DFT results

[r2SCAN+rVV10] Cu₂AuBiSe₄ (I4̄2m) (remark: doubtful: the cell and its end members may not have kept one structure): mixing enthalpy with respect to I4̄2m Cu₃BiSe₄ and I4̄2m Au₃BiSe₄ = 6.333 meV/atom